Computed values

DFT (r2SCAN) predicts that monoclinic KY2NbO6 [C2/m, No. 12] has an average QTAIM charge of K of 0.83 e, an average QTAIM charge of Y of 2.26 e, an average QTAIM charge of Nb of 2.72 e and an average QTAIM charge of O of -1.34 e.
r²SCAN+U+rVV10 shifted to the HSE06 gap gives monoclinic CoSeO3·H2O [P21/c, No. 14] a photon energy hν at the 1 per micron onset of direct absorption of 4.75 eV, a theoretical E_onset − Eg of 0.10 eV, a photon energy hν at the 10 per micron onset of direct absorption of 5.57 eV, a coefficient of direct absorption for 589 nm light of 0.00 per μm and a maximum theoretical PV efficiency for a 0.5-micrometer-thick absorber (direct absorption only) of 0.0 %.